Zn4Se3S (I-42m), (102) surface by r2SCAN+rVV10 => surface formation energy 0.58 J/m2
stannite CuZn2InS4 (I-42m), (001) surface by r2SCAN+rVV10 => surface formation energy 0.89 J/m2
Ti2InC MAX phase, (10-11) slab by r²SCAN => surface formation energy 2.03 J/m2
Ti4NbGe3 (P-31m, trigonal), (2-1-12) slab by r²SCAN => surface formation energy 1.94 J/m2
LaMn4Al8 (I4/mmm, tetragonal), (100) slab by r²SCAN => surface formation energy 1.41 J/m2
Y6PtS5 (C2/m, monoclinic), (10-1) slab by r²SCAN => surface formation energy 0.81 J/m2
Ag8In (I4/mmm, tetragonal), (411) slab by r²SCAN => surface formation energy 0.95 J/m2
Lu4MgGe4 (Pnma, orthorhombic), (010) slab by r²SCAN => surface formation energy 1.17 J/m2
InSnTe2 (R-3m, rhombohedral), (0001) slab by r2SCAN+rVV10 => surface formation energy 0.39 J/m2
ordered HgSn0.5Si0.5As2 (I-4, tetragonal), (211) slab by r2SCAN+rVV10 => surface formation energy 0.63 J/m2
full-Heusler Co2FeGe, (331) slab by r²SCAN => surface formation energy 2.23 J/m2
Ti10Ga3As3 (P-62m, hexagonal), (0001) slab by r²SCAN => surface formation energy 1.71 J/m2
orthorhombic K3SbS4, (010) slab by r2SCAN+rVV10 => surface formation energy 0.31 J/m2
RuIr3O8 (Immm, orthorhombic), (013) slab by r²SCAN => surface formation energy 2.04 J/m2
MoBe3 (R-3m, rhombohedral), (0001) slab by r²SCAN => surface formation energy 2.55 J/m2
delta-TaN (Fm-3m, cubic), (100) slab by r²SCAN => surface formation energy 1.18 J/m2
La5Pt2 (C2/c, monoclinic), (312) slab by r²SCAN => surface formation energy 0.84 J/m2
Ba2W3O10 (C2/m, monoclinic), (11-1) slab by r²SCAN => surface formation energy 0.81 J/m2
Ag5Al3 (Amm2), (011) surface by r²SCAN => surface formation energy 0.89 J/m2
TaNbB (Cmcm, orthorhombic), (131) slab by r2SCAN+rVV10 => surface formation energy 3.50 J/m2
Fe3Ge2 (P-6m2, hexagonal), (0001) slab by r²SCAN => surface formation energy 1.47 J/m2
ThRu2Al10 (Cmcm, orthorhombic), (021) slab by r²SCAN => surface formation energy 1.58 J/m2
BaAgGa6 (P4/mmm, tetragonal), (102) slab by r²SCAN => surface formation energy 0.84 J/m2
LiSr2Fe2N3 (C2/c, monoclinic), (010) slab by r²SCAN => surface formation energy 1.15 J/m2